First-principles data

Crystal & Symmetry & Case & Theory & Result \\
\hline
In$_{2}$PbMo$_{2}$O$_{8}$ & R-3m & - & DFT (r2SCAN) & volume 17.3 Å³ per atom \\
In$_{2}$Al$_{4}$N$_{3}$As$_{3}$ & P3m1 & +1.5% shear deformation between [0001] and [1-100] & hybrid DFT (HSE06) & density of states within about 0.4 eV of the Fermi level 0.044 states/eV per atom \\
SrPbZn2Cl8 & I-4 & - & DFT (r2SCAN) & onset of strong absorption (10 per μm) 4.943 eV; reflectance at 589 nm 10.50 %; refractive index at 589 nm 1.959; extinction coefficient at 589 nm 0.000; refractive index at 193 nm 1.747; extinction coefficient at 193 nm 0.995 \\
MgCdZn4Se6 & P3m1 & -1.5% uniaxial strain along [1-100] & r2SCANh & calculated smallest direct gap 2.008 eV \\
Pd$_{4}$Co$_{5}$ & I4/mmm & - & DFT (r2SCAN) & density of states within about 0.2 eV of the Fermi level 0.747 states/eV per atom; spin polarisation near the Fermi level -68.07 %; largest spin moment on one atom 2.064 μB \\
AgAl$_{2}$S$_{4}$ & P-42m & +1% isotropic strain within the (001) plane & DFT (r2SCAN) & calculated band gap 0.00 eV \\
W$_{2}$RuPt & P4/mmm & keeping the W$_{2}$RuNi lattice & WC & mean Fermi velocity 6.832 10⁵ m/s \\
Ag$_{2}$Al$_{2}$S$_{3}$Te & C2 & -0.8% axial strain in the [001] direction & DFT (PBEsol) & energy relative to the unstrained cell 0.173 meV/atom; uniaxial stress, positive in tension -0.293 GPa \\